{"formula": "LiLuS2", "sg": "I41/amd", "xc": "r2SCANh", "calculated smallest direct gap [eV]": 2.98, "crystallographic density Dx [g/cc]": 5.26, "signed distance to the hull of all other phases (positive above) [meV per atom]": 11}
{"formula": "RbNi3O6", "sg": "C2/m, monoclinic", "xc": "HSE06", "calculated smallest direct gap [eV]": 2.25}
{"formula": "orthorhombic perovskite cesium strontium chloride", "xc": "PBE", "calculated smallest direct gap [eV]": 5.31}
{"formula": "molybdenum oxytrichloride", "sg": "P-421m, tetragonal", "xc": "r2SCAN+rVV10", "calculated smallest direct gap [eV]": 0.87}
{"formula": "K3RhF6", "sg": "Fm-3m, cubic", "xc": "r²SCAN", "calculated smallest direct gap [eV]": 2.85}
{"formula": "tantalum borate", "sg": "I41/amd, tetragonal", "xc": "HSE06", "calculated smallest direct gap [eV]": 5.30, "crystallographic density Dx [g/cc]": 8.05, "lab value": "density 7.86 g/cm³ (behierite)"}
{"formula": "CsKTeO3", "sg": "P63, hexagonal", "xc": "PBE", "calculated smallest direct gap [eV]": 3.96}
{"formula": "InGaS2", "sg": "P63mc, hexagonal", "xc": "HSE06", "calculated smallest direct gap [eV]": 1.97}
{"formula": "Li3AlSiO5", "sg": "P21, monoclinic", "xc": "HSE06", "calculated smallest direct gap [eV]": 6.90}
{"formula": "Mn2SeS", "sg": "P-6m2, hexagonal", "xc": "HSE06", "calculated smallest direct gap [eV]": 2.74}
{"formula": "KLiO", "sg": "C2/c", "xc": "HSE06", "calculated smallest direct gap [eV]": 3.71, "crystallographic density Dx [g/cc]": 2.16, "signed distance to the hull of all other phases (positive above) [meV per atom]": 30}
{"formula": "Tl2YCuTe3", "sg": "P63/mmc, hexagonal", "xc": "HSE06", "calculated smallest direct gap [eV]": 1.53}
{"formula": "LiThNSe", "sg": "R-3m, rhombohedral", "xc": "r2SCANh", "calculated smallest direct gap [eV]": 2.91, "calculated band gap including spin-orbit coupling [eV]": 2.63, "crystallographic density Dx [g/cc]": 7.23, "signed distance to the hull of all other phases (positive above) [meV per atom]": 7}
{"formula": "Rb2AgInCl6 double perovskite", "xc": "HSEsol", "calculated smallest direct gap [eV]": 2.29, "crystallographic density Dx [g/cc]": 3.67, "signed distance to the hull of all other phases (positive above) [meV per atom]": -6}
{"formula": "Li2CuTaSe4", "sg": "Pma2, orthorhombic", "xc": "HSE06", "calculated smallest direct gap [eV]": 3.01, "crystallographic density Dx [g/cc]": 4.22, "signed distance to the hull of all other phases (positive above) [meV per atom]": 2}
{"formula": "SrCo2PtO6", "sg": "C2/m, monoclinic", "case": "no spin", "xc": "r2SCAN+U", "calculated smallest direct gap [eV]": 2.70}